DFT results

Compound, Symmetry, Case, Theory, Remark, Result, experimental value
Cd2Hg3S3Se2, R-3m, on the lattice of Cd2Pb3S3Se2, DFT-PBEsol, -, N(E) within ~0.2 eV of EF 0.449 states/eV per atom, -
Co2WSi2, I4/mmm, -, DFT-HSE06, -, theoretical bandgap 0.00 eV, -
HfIr2VO8, C222, -, DFT-PBEsol, -, N(E) within ~0.4 eV of EF 0.501 states/eV per atom, -
krypton, "Fm-3m, no. 225", at 3 GPa, HSE06+BSE, -, binding energy E_bind of the lowest momentum-direct exciton 1.066 eV; excitation energy of the lowest-lying bright excitonic state 7.874 eV; index of refraction n at a wavelength of 589 nm accounting for electron-hole attraction 1.661, "Kr (solid, Fm-3m) at ambient pressure: exciton binding energy 1.5 eV (single crystal, n=1 Frenkel exciton), refractive index 1.367 (at 589 nm, 67 K)"
Se7O6F30, "R-3, no. 148", -, rVV10, -, formation energy per atom -1.35 eV per atom, -
La3NiN3, "P4/mmm, no. 123", -, DFT-r2SCAN, -, theoretical bandgap 0.00 eV, -
ZrSn2S4Se2, "C2/m, no. 12", -, HSE06+D3, -, "theoretical direct gap Eg,dir 1.386 eV", -
Zr4SnC2Se, "P-6m2, no. 187", "biaxially strained by -2.25% in the (0001) plane, cell otherwise fixed", DFT-PBEsol, -, theoretical bandgap 0.00 eV, -
Pb5Se4Te, Immm, -, DFT-r2SCAN, doubtful, me* 0.16 m_e, -
Pb3Au2Zn2P4, P-3m1, -, DFT-PBEsol, -, N(E) within ~0.4 eV of EF 0.198 states/eV per atom, -
Ba2Zn2As2O, "I4/mmm, no. 139", -, DFT (LDA), doubtful: it includes the strain energy of another functional's geometry, formation energy per atom -1.13 eV per atom, -
silver gallium ditelluride, "P-4m2, no. 115", -, B1WC, -, absorption edge at α = 10 μm⁻¹ 1.630 eV; optical reflectivity at a wavelength of 589 nm 28.59 %; index of refraction n for 589 nm light 3.137; extinction coefficient κ (λ = 589 nm) 0.677; index of refraction n for 193 nm light 1.756; extinction coefficient κ (λ = 193 nm) 2.264, "AgGaTe2 (chalcopyrite, I-42d): refractive index 3.3"
PdSBr, "C2/m, no. 12", "biaxially strained by +3% in the (001) plane, cell otherwise fixed", GW (G0W0@PBE), -, "theoretical direct gap Eg,dir 1.683 eV", -
TiAu2Zn, P4/mmm, -, PBEsol+SOC, -, magnetization M 0.22 Bohr magnetons per atom, -
half-Heusler YNiBi, F-43m, +2% biaxial strain in the (001) plane, optB88-vdW, without LO-TO splitting, maximum zone-center phonon frequency (no LO-TO splitting) 173 1/cm, -
HfTiSi2C4, P3m1, -, r2SCAN-L, -, formation energy per atom -0.20 eV per atom, -
NbVSe4, Pm, -, vdW-DF, -, average volume per atom 24.6 Å^3/atom, -
strontium boride, "Pm-3m, no. 221", -, AM05, -, lowest ω_opt(Γ) (< 0 if imaginary) 156.9 1/cm, -
V3CuN, "Pm-3m, no. 221", -, DFT-r2SCAN, -, isotropic Poisson ratio (VRH) 0.348; vL (polycrystal) 7.158 km s⁻¹; aggregate shear-wave velocity VS 3.455 km s⁻¹; θD^el 510.4 K, -
MnAu5, "Pmmn, no. 59", "(100) biaxial strain, ε = +1.2%", PBEsol+DMFT, -, theoretical bandgap 0.00 eV, -
Cs2Eu2PAs, "P4mm, no. 99", -, DFT-r2SCAN, -, maximum spin magnetic moment on a single atom 6.569 μ_B, -
Ti2MnPt2CuMg2, "P-4m2, no. 115", -, DFT-HSE06, -, theoretical bandgap 0.00 eV, -
Fe7Ni, "Pmmm, no. 47", "(100) biaxial strain, ε = -2%", PET-OMat-S (machine-learned potential), -, average volume per atom 11.3 Å^3/atom, -
Sc8AsP3Te4, "R-3m, no. 166", -, DFT-PBEsol, without LO-TO splitting, maximum zone-center phonon frequency (no LO-TO splitting) 336 1/cm, -
InGa3Te2Se2, "Cm, no. 8", uniaxially strained by -2% along [010], r2SCAN+D3(BJ), -, energy relative to the unstrained structure 2.845 meV/atom; applied uniaxial stress (σ > 0 for tension) -1.542 GPa, -
In3Al3Sb4As2, "P3m1, no. 156", -, DFT-HSE06, doubtful: it includes the strain energy of another functional's geometry, formation energy per atom -0.30 eV per atom, -
thallium(I) nitrite, "P3121, no. 152", -, SG4, -, average volume per atom 16.3 Å^3/atom, -
barium aluminum sulfide, "I422, no. 97", -, vdW-DF2, -, c33 96.27 GPa; c44 18.78 GPa; isotropic Poisson ratio (VRH) 0.256; vL (polycrystal) 4.612 km s⁻¹; aggregate shear-wave velocity VS 2.640 km s⁻¹; θD^el 290.1 K, -
MgLiCuSnSTe3, "P1, no. 1", -, DFT-HSE06, -, absorption edge at α = 10 μm⁻¹ 2.296 eV; optical reflectivity at a wavelength of 589 nm 24.92 %; index of refraction n for 589 nm light 2.957; extinction coefficient κ (λ = 589 nm) 0.312; index of refraction n for 193 nm light 2.247; extinction coefficient κ (λ = 193 nm) 1.966, -
Ta2Al3, "C2/m, no. 12", -, BEEF-vdW, doubtful: it includes the strain energy of another functional's geometry, formation energy per atom -0.23 eV per atom, "Ta2Al3 (phase not stated): formation enthalpy -94.6 kJ/mol (298 K, Knudsen effusion mass spectrometry)"
GaAs5Se6Te3, "P3m1, no. 156", -, HSE06+D3(BJ), -, "theoretical direct gap Eg,dir 0.778 eV", -
VHfTaS6, "R3, no. 146", -, rev-vdW-DF2, -, average volume per atom 19.6 Å^3/atom, -